Calculated properties

Crystal, Symmetry, Case, Theory, Result, expt.
hexagonal Ge3Zr5, No. 193, -, r2SCAN, a 8.078 Å; unit-cell parameter c 5.619 Å; density 7.050 g/cc; mean distance to the closest neighbouring atom 2.769 Å; distance from zirconium to the closest atom in its first coordination shell 2.756 Å; longest Zr–neighbour distance in the first coordination sphere 3.562 Å, "a = 7.99 Å (Mn5Si3 type, at 31.2% Ge), density 7.29 g/cm³ (Mn5Si3 type, x-ray density)"
trigonal AlGa7Se6Te2, No. 156, -1% [1-100] uniaxial strain, r²SCAN+D3(BJ), a 3.810 Å; unit-cell parameter c 32.63 Å; density 5.005 g/cc; mean distance to the closest neighbouring atom 2.468 Å; distance from tellurium to the closest atom in its first coordination shell 2.593 Å; longest Te–neighbour distance in the first coordination sphere 2.600 Å, -
orthorhombic Hg4Se4TeZn, No. 44, -, r2SCAN, a 4.345 Å; unit cell dimension b 4.371 Å; unit-cell parameter c 30.93 Å; density 7.412 g/cc; mean distance to the closest neighbouring atom 2.643 Å; distance from mercury to the closest atom in its first coordination shell 2.678 Å, -
monoclinic B3InNP3, No. 6, external pressure of 12 GPa, r2SCAN, a 4.994 Å; unit cell dimension b 2.840 Å; unit-cell parameter c 7.537 Å; density 4.537 g/cc; mean distance to the closest neighbouring atom 1.842 Å; distance from nitrogen to the closest atom in its first coordination shell 1.521 Å, -